Calculated properties

Task: estimate the r2SCAN meta-GGA result for Fe3Co9Si4 (Cmmm).
Answer: magnetic moment per atom 1.3 μB/atom

Task: estimate the r2SCAN+rVV10 result for ThRhPd2 (#51) (spin-unpolarized).
Answer: D_calc 12.78 g/cm^3, cohesive energy (E_coh) 6.14 eV atom⁻¹ and DOS at EF 0.549 per eV per atom